Computed values

the reaction PtF6* → PtF5* + F* on Si-terminated PtSi(011) (axes b < a < c) precovered with 3.8 CH3 per nm² (1.58 nm² surface supercell) was studied in rev-vdW-DF2 (remark: this method missed its lab check on clean surfaces' barriers; an adsorbed state may be short-lived; it may split as it lands; no saddle, as the path falls straight to the products; further bonds break past the saddle; the top lies below the separated reactants or products), where its energy of the proposed path's top above the adsorbed reactant equals -0.08 eV.
Within RPBE//rev-vdW-DF2, WF₆* → WF₅* + F* on Si-terminated tetragonal WSi₂(112) with 14.5 F/nm² preadsorbed (1.24 nm² surface supercell) (remark: the surface itself rearranges; the layer rearranges into a lower form than its reference; the barrier may be too high, as the path starts above the reactants' lowest state; counts from the reactant's rearranged layer; the top may be too high, as its layer is in a higher form than the reactant's; may include a further rebuilding of the surface; no saddle, and the path may rise further; the reactant is unbound in this method, so this means little) is found to have an energy of the proposed path's top above the adsorbed reactant of 1.12 eV.